Zr (P63/mmc), substitutional Ga solute on the Zr site at the (0001) deformation fault (I2) / PBEsol on r2SCAN geometries (remark: not checked against measurements) / segregation energy (on the site nearest the fault plane, negative if bound): -0.192 eV
Zn in place of one Rh atom 3.7 Å below the Rh(100) surface / rev-vdW-DF2 / height of Zn above the clean surface's top atoms: -3.75 Å / displacement of Zn from the lattice site: 0.02 Å / distance from Zn to the nearest Rh: 2.70 Å / Bader charge of Zn: 0.44 e / largest displacement of a host atom: 0.02 Å
amorphous oxide with a metal composition of In:Ga:Zn = 2:2:1, O atom (bonded to 2 In and 1 Ga at 1.81 to 2.14 Å), quenched sample no. 8, free of defects / HSE06 on r2SCAN geometries (remark: such values missed their lab check; a learned potential made the glass; the sign means little, as η is near 1) / quadrupole coupling C_Q of ¹⁷O: 4.47 MHz
fluorine incorporated in place of oxygen in an amorphous oxide of In, Ga and Zn in the atomic ratio 1:2:1, at an O position whose bonds measured 1.87 and 1.91 Å to Zn and 1.99 Å to In before the defect was introduced / HSE06 (relaxed in HSE06) (remark: a learned potential made the glass; not checked against measurements; one site in one model; the ion has left its site, so it's more like an interstitial near a neutral vacancy; includes a lasting rearrangement of the glass) / transition level below conduction band (+1/-1): -0.15 eV
MoCl5* → MoCl4* + Cl* on I-precovered, Si-terminated Mo3Si(110) (5.2 I/nm²), A = 1.35 nm² / r2SCAN+rVV10//rev-vdW-DF2 (remark: the same calculation in rev-vdW-DF2 missed its lab check on clean surfaces' barriers; an adsorbed state may be short-lived) / activation barrier from the adsorbed reactant: 0.44 eV
reaction Ti(CH3CH(CH3)O)4(g) + 3/2 [Al(N(CH3)2)3]2(g) → Al3Ti(s) + 4 CH3C(CH3)O(g) + 9 CH3NCH2(g) + 13/2 H2(g) / ωB97M-V with measured sublimation enthalpies and rev-vdW-DF2's formation energy of the solid (remark: this method missed its lab check) / reaction enthalpy at 298 K: 20.38 eV
low-density a-InGaZnO4 (ρ = 4.75 g/cm³), In atom (bonded to 5 O at 2.04 to 2.28 Å), quenched sample no. 2, free of defects / r2SCAN with semicore states (remark: such values missed their lab check, which had only other elements; a learned potential made the glass) / quadrupole coupling C_Q of ¹¹⁵In: -341 MHz
amorphous TiO2 with 4.1 OH/nm², reaction O-H* + TiCl4 → O-TiCl3* + HCl, A = 1.46 nm², P = 10 Pa / transition-state theory on rev-vdW-DF2//r2SCAN+rVV10 (remark: this method missed its lab check on sticking probabilities; a higher saddle may lie on the way; one patch of a glass that a learned potential made; the adsorbed molecule has a nearly broken bond) / log10 of the net rate per site in s⁻¹, ignoring competing reactions (150 °C): 4.3 / log10 of the net rate per site in s⁻¹, ignoring competing reactions (250 °C): 4.2 / log10 of the net rate per site in s⁻¹, ignoring competing reactions (350 °C): 4.2 / log10 of the net rate per site in s⁻¹, ignoring competing reactions (450 °C): 4.1
pyridine adsorbed on GaN(0001), with NH2 on three in four of the top Ga atoms and NH3 on the rest, 0.95 intact molecules per nm² / HSE06-D3//r2SCAN+rVV10 (remark: not checked against measurements; the slab has an unscreened polarization field) / adsorption energy (negative if bound): -0.52 eV
Ru(CH3)F4* → RuF4* + CH3* on Ru(0001) / harmonic transition-state theory on RPBE//rev-vdW-DF2 (remark: further bonds break past the saddle) / log10 of the forward rate constant in s⁻¹ (200 °C): 9.0 / log10 of the forward rate constant in s⁻¹ (300 °C): 9.6 / log10 of the forward rate constant in s⁻¹ (400 °C): 10.1 / log10 of the backward rate constant in s⁻¹ (300 °C, per site at unit coverages): 6.8
amorphous In-Zn oxide (In:Zn = 1:1), O atom (bonded to 1 In and 2 Zn; to 2 In and 2 Zn without the defect; 3.45 Å from the defect) at an O vacancy (charge +2; the missing O was bonded to 4 In; nearest metals In at 2.3 Å, In at 2.3 Å, In at 2.3 Å, In at 2.5 Å and In at 3.3 Å) / HSE06 on r2SCAN geometries (remark: such values missed their lab check; a learned potential made the glass; the structure isn't a minimum in HSE06; includes a lasting rearrangement of the glass) / quadrupole coupling C_Q of ¹⁷O: 4.15 MHz
tetragonal P4mm PbTiO3(001) ferroelectric capacitor with Pt(001) electrodes under short-circuit boundary conditions, 17 cation planes thick, ending in TiO2, fcc Pt strained to fit the film, abrupt single-domain model, with Nb in place of all the outermost cations at its top interface, at the top electrode / LDA on r2SCAN+rVV10 geometries (remark: the same calculation in r2SCAN+rVV10 missed its lab check; a band edge may be pinned at the Fermi level; includes any change in the interface's bonding) / change in the electron barrier on polarization switching (pointing away from the electrode minus toward it): -0.25 eV
amorphous HfF4, reaction Hf* + 4 F* + 2 C2H6(g) → Hf vacancy + HfF2(C2H5)2(g) + 2 HF(g) at a top Hf atom (originally bonded to 6 F), 1.39 nm² cell / RPBE//r2SCAN+rVV10 (remark: r2SCAN+rVV10 missed its lab check on which materials etch; one site of one small amorphous model) / overall reaction energy per atom removed: 5.54 eV
O-vacancy defect near the interface between Al2O3 and Ge(001), in a-Al2O3 at a distance of 1.4 Å from interface 1, where the upper Ge(001) surface meets Al2O3, position coordinated to 1 Al and 1 Ge / r2SCAN meta-GGA (remark: one site in one model; shallow levels aren't counted; includes a wider rearrangement of the stack) / stable charge across the gap of Ge: 0.00 e
the gas-phase reaction Ga(OEt) → Ga + OEt / PBE0-D3(BJ) (remark: not checked against measurements) / bond dissociation enthalpy at 298 K: 377.3 kJ/mol / reaction entropy at 298 K and 1 bar: 125 J/(mol K)
Hf0.5Zr0.5O2:(Ca,W) in the polar Pca2₁ phase, on 6.25% and 6.25% of cation sites respectively, fully relaxed, one Hf14Zr14Ca2W2O64 special quasirandom structure (SQS), single-domain, x_1 along the long axis and x_3 along P, with P referenced to fluorite / r2SCAN+rVV10 (remark: not checked against measurements) / piezoelectric constant d33: -2.6 pm/V / piezoelectric constant d31: -4.0 pm/V / piezoelectric constant d32: -2.2 pm/V / piezoelectric constant d15: -3.1 pm/V / piezoelectric constant d24: 8.1 pm/V / piezoelectric constant d33,f of a clamped film (along c): -4.49 pm/V
amorphous In-Zn-O with In:Zn = 1:3, Zn atom (bonded to 4 O; 3.31 Å from the defect) at an O vacancy (charge 0; the missing O was bonded to 2 In and 2 Zn; nearest metals In at 1.4 Å, Zn at 2.1 Å, In at 2.7 Å, Zn at 3.2 Å and Zn at 3.3 Å) / HSE06 on r2SCAN geometries (remark: such values missed their lab check; a learned potential made the glass; includes a lasting rearrangement of the glass; the sign means little, as η is near 1) / quadrupole coupling C_Q of ⁶⁷Zn: -16.6 MHz
interstitial H near the Si3N4/Si(001) interface, interface 2, 0.2 Å deep in Si, 1 bonded N neighbours when charged +1, 1 bonded Si when charged -1 / TASK (remark: one site in one model; one charge is only metastable; includes a wider rearrangement of the stack; the same calculation in HSE06 missed its lab check) / transition level above valence band of Si (0/-1): -0.25 eV
isolated Ir adatom on Cu(111) under 1.5% biaxial tensile strain / RPBE (remark: the same calculation in r2SCAN+rVV10 missed its lab check on metal adatoms; functionals disagree on its spin) / adsorption energy from the free atom (negative if bound): -3.595 eV
β-Si3N4(0001) with 6.0 Cl and 6.0 NH per nm², recoil ejection of Cl from the surface, Cl recoil perpendicular to and away from the surface, outermost site, 1 Cl–Si surface bond, cell area 1.50 nm², 0 K / r2SCAN meta-GGA / length of its Cl-Si bond to the surface (before the kick): 2.07 Å / Bader charge of the kicked Cl (before the kick): -0.76 e / mean Bader charge of the Si bonded to it (before the kick): 3.04 e
AlP (F-43m), N on P's site at the intrinsic stacking fault on (111), charge 0, relative to its site in the bulk / HSE06 on r2SCAN geometries (VASP) (remark: not checked against measurements) / site energy (0.4 Å from the fault's middle towards the anion face, in hexagonal stacking): -0.010 eV / site energy (2.8 Å from the fault's middle towards the cation face, in hexagonal stacking): -0.022 eV
gas-phase dissociation NHtBu → tBu + NH, parent molecule: tert-butylaminyl radical / PBE0-D3(BJ)//ωB97X-D3(BJ) (remark: not checked against measurements) / bond dissociation energy at 0 K: 3.20 eV
Pca2_1 HfO2 (001) slab in vacuum (12 cation layers), polar along c, added OH⁻/H⁺ ion pairs at 1 per 26 Å² cell, anion on the positive face and cation on the negative / r2SCAN+rVV10 (remark: not checked against measurements) / effective coordination number in cation layer 7 (counted from the polarization's positive face): 6.8 / effective coordination number in cation layer 8 (counted from the polarization's positive face): 6.8 / effective coordination number in cation layer 9 (counted from the polarization's positive face): 6.8 / effective coordination number in cation layer 10 (counted from the polarization's positive face): 6.8 / effective coordination number in cation layer 11 (counted from the polarization's positive face): 6.7 / effective coordination number in cation layer 12 (counted from the polarization's positive face): 5.8
ligand redistribution SnCl4(g) + BH3(g) → SnHCl3(g) + BH2Cl(g) / PW6B95-D3(BJ)//ωB97X-D3(BJ) (remark: not checked against measurements) / reaction enthalpy at 298 K: -32.3 kJ/mol